[r2SCAN+rVV10] tetragonal PdRaH2 [P4/mbm]: calculated VBM–CBM gap = 0.00 eV
[HSE06] orthorhombic GaNS2Cl6 [Imm2]: calculated VBM–CBM gap = 2.62 eV
[HSE06] monoclinic AlReSi [Cm]: calculated VBM–CBM gap = 0.76 eV
[r2SCAN] BaSnBr2F2 [P4mm]: calculated VBM–CBM gap = 2.88 eV